Simulation summary

- AgCd₂GaS₄ (silver cadmium gallium sulfide) (Pmn2₁, orthorhombic), cobalt incorporated on the gallium sublattice, site fraction 1/4: DFT-r2SCAN total spin moment ms of the cell 4 μ_B, largest on-site spin moment 2.584 μ_B
- InGa₆P₄As₃ (Cm, monoclinic), neutral arsenic-site vacancy (site 3 of 3), 42-atom simulation cell: DFT (LDA) (remark: doubtful) total spin moment ms of the cell 0.481 μ_B, largest on-site spin moment 0.107 μ_B
- calcium titanate-type MgAl₂O₄, tantalum incorporated on the aluminum sublattice, site fraction 1/12: DFT-PBEsol total spin moment ms of the cell 2 μ_B, largest on-site spin moment 0.809 μ_B
- SnSi2 (P2/m), As substituting for Si (site 2 of 4), 1 in 16: optB88-vdW (remark: doubtful) total spin moment ms of the cell 0.217 μ_B, largest on-site spin moment 0.023 μ_B